Calculations on WMoTeS3 [P3m1] with HSE06 yield a computed band gap E_g of 0.0 eV.

With r²SCAN, we obtain for HfPt5Si [P4/mmm] a computed band gap E_g of 0.0 eV.

Calculations on Br2Cd3O6Te2 [C2/m] with HSE06 yield a computed band gap E_g of 3.8 eV.

Calculations on CrVI4 [P-1] with HSE06 yield a computed band gap E_g of 2.2 eV.

With HSE06, we obtain for Ag3F6Ru [P21/c] a computed band gap E_g of 2.0 eV.

Calculations on 4H-BaCrO3 [P63/mmc] with HSE06 yield a computed band gap E_g of 0.4 eV.

Calculations on MoO7Sc3 [C2221] with HSE06 yield a computed band gap E_g of 1.3 eV.

With r²SCAN, we obtain for CoV5 [Cmmm] a computed band gap E_g of 0.0 eV.

With HSE06, we obtain for CrSe3U [Pnma] a computed band gap E_g of 0.2 eV.

With HSE06, we obtain for C14H16N8O4Pt [P-1] a computed band gap E_g of 3.4 eV.

With r2SCAN+rVV10, we obtain for Cl2HLi [Cm] a computed band gap E_g of 6.4 eV.

Calculations on H2KN [P21/m] with r2SCAN+rVV10 yield a computed band gap E_g of 2.7 eV.